Calculated properties

With DD-PBE0 on HSE06 geometries, we obtain for N_O–N_O in quartz (silica) [P3221] (charge +1, spin 1/2, about C1 symmetry, nucleus: O with 2 Si at 1.60 to 1.62 Å, 2.74 Å from the atom with the most spin) a ¹⁷O hyperfine coupling (Axx + Ayy + Azz)/3 of -4.39 MHz, a ¹⁷O dipolar hyperfine coupling T (A∥ = a_iso + 2T) of -3.48 MHz, a quadrupolar coupling constant χ of oxygen-17 of -5.53 MHz and a site spin magnetisation (Voronoi-cell integration) of 0.017 electrons. With DD-PBE0 on HSE06 geometries, we obtain for the Co_Hf defect in monoclinic hafnium oxide (charge -2, spin 3/2, about C1 symmetry, nucleus: O with 2 Hf at 1.98 to 2.05 Å and 1 Co at 2.09 Å, 2.09 Å from the atom with the most spin) a ¹⁷O hyperfine coupling (Axx + Ayy + Azz)/3 of -13.2 MHz, a ¹⁷O dipolar hyperfine coupling T (A∥ = a_iso + 2T) of -2.43 MHz, a quadrupolar coupling constant χ of oxygen-17 of -1.30 MHz and a site spin magnetisation (Voronoi-cell integration) of 0.032 electrons.